First-principles data

[r²SCAN] SiGe (F-43m) with Mn on 6.25% of the Ge sites (1.5×10²¹ cm⁻³), ordered alloy, periodic array of neutral dopants, at the undoped r2SCAN lattice, no spin-orbit coupling (remark: not checked against measurements; its carriers are neither clearly free nor bound; the valence band edge is ill-defined): centroid of the minority-spin Mn d resonance in the conduction band, measured from the valence band maximum = 1.49 eV, lowest energy of the minority-spin Mn d-like level lying in the conduction band, measured from the valence-band maximum = 0.59 eV, upper edge of the minority-spin manganese d level in the conduction band above the valence-band maximum = 3.29 eV, occupancy of the minority-spin Mn d resonance in the conduction band = 0.0 %, Mn site projection of the spin-minority Mn d-derived conduction-band state = 56 %
[LAK on r²SCAN geometries] 3C-SiC (F-43m) with Mn on 3.12% of the C sites (1.5×10²¹ cm⁻³), periodic array of neutral dopants, at the undoped r2SCAN lattice, site symmetry m, no spin-orbit coupling (remark: not checked against measurements; another form is close in energy, and other methods may prefer it; the valence band edge is ill-defined): centroid of the minority-spin Mn d resonance in the conduction band, measured from the valence band maximum = 3.72 eV, lowest energy of the minority-spin Mn d-like level lying in the conduction band, measured from the valence-band maximum = 2.36 eV, upper edge of the minority-spin manganese d level in the conduction band above the valence-band maximum = 5.02 eV, occupancy of the minority-spin Mn d resonance in the conduction band = 0.0 %, Mn site projection of the spin-minority Mn d-derived conduction-band state = 43 %